Calculated properties

Compound & Symmetry & System & Method & Signed HSE06 gap of the bands employed (negative when valence and conduction bands overlap) [eV] \\
\hline
TlCuHfSe$_{3}$ & Cmcm, No. 63 & temperature: 600, bands: hse06, doping: 19 & r²SCAN's bands fitted to HSE06's (without spin-orbit coupling) & 1.25 \\
LiCuTe & I$\bar{4}$c2, No. 120 & temperature: 600, bands: hse06, doping: 21 & r²SCAN's bands fitted to HSE06's (without spin-orbit coupling) & 2.04 \\
BiRhTe & P2$_{1}$3, No. 198 & temperature: 600, bands: hse06, doping: 19 & r²SCAN's bands fitted to HSE06's (without spin-orbit coupling) & 0.36 \\
LiCuSc$_{2}$O$_{2}$Se$_{2}$ & P$\bar{4}$m2, No. 115 & temperature: 600, bands: hse06, doping: 21 & r²SCAN's bands fitted to HSE06's (without spin-orbit coupling) & 2.40 \\